Computed values

orthorhombic Dy4Ni13C4 (space group Cmmm) by DFT-r2SCAN => shear modulus 70.1 GPa, Young's modulus 185 GPa, Poisson ratio 0.32, density 9.17 g/cm³, hydrostatic bulk modulus 174 GPa, universal anisotropy index 0.20
monoclinic Co2ZnB (space group C2/m) by DFT-r2SCAN => volume 9.9 Å³/atom
tetragonal ScPd2Ge3 (space group I4/mmm) by DFT-r2SCAN => mean Bader basin volume (Sc) 12.5 Å³, mean Bader basin volume (Pd) 19.8 Å³, mean Bader basin volume (Ge) 18.1 Å³
cubic HoB6 (space group Pm-3m) by DFT-r2SCAN (remark: metallic, and in good metals electrons carry most of the heat) => bulk over shear modulus 2.24, longitudinal sound speed 7.19 km/s, transverse sound speed 3.80 km/s, mean sound speed 4.25 km/s, Debye temperature 594 K, minimum lattice thermal conductivity 1.8 W/(m K)
Sn2(OH)2Cl6·5H2O (space group C2/c) by r2SCAN+rVV10 => field gradient Vzz (Sn) 6.62 ×10²¹ V/m², field gradient's asymmetry (Sn) 0.26
SrMgPdGa (space group R3m) by DFT-r2SCAN => net magnetic moment 0.05 μB/atom
monoclinic Ru5Rh (space group Cm) by DFT-r2SCAN => electrons per atom (filled shells, Ru 4d) 7.1, band centre from the Fermi level (filled shells, Ru 4d) -3.30 eV, electrons per atom (filled shells, Rh 4d) 8.1, band centre from the Fermi level (filled shells, Rh 4d) -3.54 eV
Na3NpSn2Te6 (space group C2/m) by r2SCAN+rVV10 => mean Bader charge (Na) 0.85 e, mean Bader charge (Np) 1.69 e, mean Bader charge (Sn) 0.79 e, mean Bader charge (Te) -0.97 e
Ba(BF4)2 (space group R-3m) by DFT-r2SCAN => quadrupole coupling size (B) 0.160 MHz, highest NQR line (B) 0.080 MHz
monoclinic TlPaGeO5 (space group C2/c) by DFT-r2SCAN => quadrupole coupling size (Ge) 7.22 MHz, highest NQR line (Ge) 1.15 MHz
MgMnSiO5 (space group P-1) by r2SCAN+U => largest spin moment within a sphere 2.51 μB
orthorhombic LaCu3Zn2 (space group Cmcm) by DFT-r2SCAN => width of hyperbolic range 0.00 eV, mean interband ε2 from 800 to 2500 nm 53